Computed values

- bare Pnma-NiSi(010) (shortest cell edge along b), surface Ni atom (bonded to 4 Si, and to Cl of the adsorbate; 0.2 Å above the adsorbate-free surface's top heavy atom; one of 2 alike) beside intact adsorbed SiMeCl3, coverage 0.89 per nm²: r2SCAN ΔSCF on r2SCAN+rVV10 geometries (remark: its lab check passed, but had no case like this; the thin slab distorts; the surface is metastable, as it has a lower form; its calibration, in a metal, may not carry over; at best metastable, as a reacted form is lower) BE(Ni 2p3/2) relative to the Fermi edge with single-line experimental calibration 852.85 eV
- clean NiAl(110), surface Ni atom (bonded to 6 Al and 4 Ni, and to Si of the adsorbate; 0.1 Å below the adsorbate-free surface's top heavy atom) beside intact adsorbed SiH3, coverage 1.08 per nm²: PBEsol ΔSCF on r2SCAN+rVV10 geometries (remark: its lab check passed, but had no case like this) BE(Ni 2p3/2) relative to the Fermi edge with single-line experimental calibration 853.08 eV, nickel 2p3/2 core-electron binding energy shift (ΔCEBE) from the same level in the substrate 0.21 eV